{"compound": "Y2CrPt3Si4", "space_group": "P-4m2", "method": "r2SCAN meta-GGA", "DOS within ~0.4 eV of E_F [states/eV per atom]": 0.343, "spin polarization near the Fermi level [%]": -1.45, "largest local spin magnetic moment μ_spin [μB]": 2.870}
{"compound": "TiTa3V8", "space_group": "P3m1", "system": "neutral Ta vacancy (next to 4 Ta and 12 V), 36-atom cell, from the pure elements", "method": "PET-OMat-S (machine-learned potential)", "formation energy E_f [eV]": 5.08}